DFT results

Within r2SCAN+rVV10//rev-vdW-DF2, the bond-breaking step CH₃CH₂OH* → CH₂CH₂OH* + H* on chlorine-precovered iridium (111), 7.8 Cl nm⁻² (1.03 nm² surface supercell) (remark: the same calculation in rev-vdW-DF2 missed its lab check on clean surfaces' barriers; the layer rearranges into a higher form than its reference, and a lower one may exist; the barrier may be too high, as the path starts above the reactants' lowest state; the search may have missed a lower arrangement of the layer) is found to have an activation energy from the adsorbed reactant of 1.36 eV and a reverse barrier height, E_b,rev, from products at infinite separation on the surface of 0.36 eV. *Hf(NH₃)F₄ → *Hf(NH₂)F₄ + *H on the Hf/N-terminated HfN(100) facet was studied in optB88-vdW//rev-vdW-DF2 (remark: the same calculation in rev-vdW-DF2 missed its lab check), where its activation energy from the adsorbed reactant equals 1.08 eV. Within RPBE//rev-vdW-DF2, the reaction MoHCp(CO)3* → MoH(cyclo[CCHCHCHCH])(CO)3* + H* on Mo(110) precovered with 11.4 H per nm² (1.75 nm² surface supercell) (remark: it may split as it lands; the barrier may be far too high, as the path may not begin at the reactant's lowest pose) is found to have an activation energy from the adsorbed reactant of 1.79 eV. the bond-breaking step SiH₄* → SiH₃* + H* on fluorine-precovered ruthenium (0001), 11.8 F nm⁻² (1.02 nm² surface supercell) was studied in r2SCAN+rVV10//rev-vdW-DF2 (remark: the same calculation in rev-vdW-DF2 missed its lab check on clean surfaces' barriers; the barrier may be too high, as the path starts above the reactants' lowest state; the layer rearranges into a higher form than its reference, and a lower one may exist; a lower path, on which other bonds change too, may exist; the barrier may be too low, as DFT didn't follow the whole path), where its activation energy from the adsorbed reactant equals 0.75 eV. Within rev-vdW-DF2, HCOOH* dissociation to COOH* + H* at the (100) surface of rhodium (remark: this method missed its lab check) is found to have an activation energy from the adsorbed reactant of 0.22 eV and a transition-state energy relative to the gas-phase reactant of -0.56 eV. the surface reaction AlH(CH₃)Cl_ads → AlHCl_ads + CH₃_ads on NiAl(100), Al termination was studied in rev-vdW-DF2 (remark: this method missed its lab check), where its activation energy from the adsorbed reactant equals 0.48 eV and its transition-state energy relative to the gas-phase reactant equals -2.06 eV. Within rev-vdW-DF2, the reaction Al(N(CH3)2)3* → Al(N(CH3)2)2* + N(CH3)2* on Al-terminated θ-CuAl2(001) precovered with 3.8 N(CH3)2 per nm² (1.83 nm² cell) (remark: this method missed its lab check on clean surfaces' barriers; the surface itself rearranges; the layer rearranges into a higher form than its reference, and a lower one may exist) is found to have an activation energy from the adsorbed reactant of 0.85 eV, a transition-state energy relative to the gas-phase reactant of 0.05 eV and an E_TS(covered) − E_TS(clean), both relative to the gas phase of 1.87 eV. the reaction Ru(C6H6)(chd)* → Ru(chd)* + C6H6* on Al-terminated RuAl(100) precovered with 1.9 CH3CH(CH2)CH3 per nm² (1.61 nm² cell, chd: 1,3-cyclohexadiene) was studied in rev-vdW-DF2 (remark: this method missed its lab check on clean surfaces' barriers; only an estimate, as no saddle converged), where its activation energy from the adsorbed reactant equals 1.36 eV and its transition-state energy relative to the gas-phase reactant equals 0.58 eV.